Q: What does DFT-HSE06 give for substitutional Ga on the Si site at the CoSi₂(001)/Si(001) interface, sevenfold structure (sheet concentration of 1.69×10¹⁴ atoms/cm²) (remark: another sort of site lies lower; a nearly equal site gives another shift; an idealized interface; the same calculation in r2SCAN failed its lab check)?
A: The ΔΦ_Bn (doped − undoped) is 0.23 eV.

Q: What does DFT-r2SCAN give for S in place of Ge at the interface of NiGe(212) on Ge(001) (1.55×10¹⁴ per cm²) (remark: a nearly equal site gives another shift; the Fermi level reaches a band edge; an idealized interface; this method failed its lab check)?
A: The ΔΦ_Bn (doped − undoped) is -0.19 eV.

Task: estimate the DFT-HSE06 result for Mo substituting for Ti at the TiSi(010)/Si(110) interface (sheet concentration of 1.59×10¹⁴ atoms/cm²) (remark: an idealized interface; the same calculation in r2SCAN failed its lab check).
Answer: ΔΦ_Bn (doped − undoped) -0.01 eV

Q: What does DFT-r2SCAN give for WSi₂(110)/Si(001) contact with Bi dopant atoms on interfacial Si sites (sheet concentration of 1.12×10¹⁴ atoms/cm²) (remark: an idealized interface; this method failed its lab check)?
A: The ΔΦ_Bn (doped − undoped) is -0.12 eV.

Q: What does DFT-HSE06 give for As_(Ge,Si) at the NiSi₀.₅Ge₀.₅(010)/Si₀.₅Ge₀.₅(001) interface (sheet concentration of 1.62×10¹⁴ atoms/cm²) (remark: a nearly equal site gives another shift; an idealized interface; the same calculation in r2SCAN failed its lab check)?
A: The ΔΦ_Bn (doped − undoped) is -0.19 eV.

Q: What does DFT-r2SCAN give for ZrSi₂(010)/Si(001) contact with In dopant atoms on interfacial Si sites (sheet concentration of 0.42×10¹⁴ atoms/cm²) (remark: an idealized interface; this method failed its lab check)?
A: The ΔΦ_Bn (doped − undoped) is 0.02 eV.

Q: What does DFT-HSE06 give for NiSi(100)/Si(111) contact with Ga dopant atoms on interfacial Si sites (sheet concentration of 1.3×10¹⁴ atoms/cm²) (remark: an idealized interface; the same calculation in r2SCAN failed its lab check)?
A: The ΔΦ_Bn (doped − undoped) is 0.08 eV.

Q: What does DFT-r2SCAN give for Mo substituting for Pt at the PtSi(001)/Si(001) interface (sheet concentration of 0.84×10¹⁴ atoms/cm²) (remark: the Fermi level reaches a band edge; an idealized interface; this method failed its lab check)?
A: The ΔΦ_Bn (doped − undoped) is -0.08 eV.

Q: What does DFT-HSE06 give for H as an interstitial at the interface of C54-TiSi2(311) on Si(111) (1.3×10¹⁴ per cm²) (remark: an idealized interface; the same calculation in r2SCAN failed its lab check)?
A: The ΔΦ_Bn (doped − undoped) is -0.04 eV.

Task: estimate the DFT-HSE06 result for Sb_Si at the C54-TiSi₂(311)/Si(111) interface (sheet concentration of 1.3×10¹⁴ atoms/cm²) (remark: an idealized interface; the same calculation in r2SCAN failed its lab check).
Answer: ΔΦ_Bn (doped − undoped) -0.14 eV

Q: What does DFT-r2SCAN give for Sn_Si at the C54-TiSi₂(010)/Si(001) interface (sheet concentration of 1.35×10¹⁴ atoms/cm²) (remark: an idealized interface; this method failed its lab check)?
A: The ΔΦ_Bn (doped − undoped) is -0.02 eV.

Task: estimate the DFT-HSE06 result for Er₃Si₅(0001)/Si(111) contact with Ga dopant atoms on interfacial Si sites (sheet concentration of 1.3×10¹⁴ atoms/cm²) (remark: a nearly equal site gives another shift; a coarse k-mesh; an idealized interface; the same calculation in r2SCAN failed its lab check).
Answer: ΔΦ_Bn (doped − undoped) 0.24 eV

Q: What does DFT-r2SCAN give for Ti in place of Ni at the interface of NiSi(100) on Si(111) (1.3×10¹⁴ per cm²) (remark: another sort of site lies lower; an idealized interface; this method failed its lab check)?
A: The ΔΦ_Bn (doped − undoped) is 0.02 eV.

Task: estimate the DFT-r2SCAN result for Pt substituting for Ti at the TiSi(010)/Si(110) interface (sheet concentration of 0.8×10¹⁴ atoms/cm²) (remark: another sort of site lies lower; a nearly equal site gives another shift; an idealized interface; this method failed its lab check).
Answer: ΔΦ_Bn (doped − undoped) -0.01 eV

Q: What does DFT-r2SCAN give for Al in place of Si at the interface of Pt2Si(001) on Si(001) (0.84×10¹⁴ per cm²) (remark: an idealized interface; this method failed its lab check)?
A: The ΔΦ_Bn (doped − undoped) is 0.09 eV.

Q: What does DFT-HSE06 give for W substituting for Ti at the TiSi(001)/Si(111) interface (sheet concentration of 1.95×10¹⁴ atoms/cm²) (remark: an idealized interface; the same calculation in r2SCAN failed its lab check)?
A: The ΔΦ_Bn (doped − undoped) is -0.13 eV.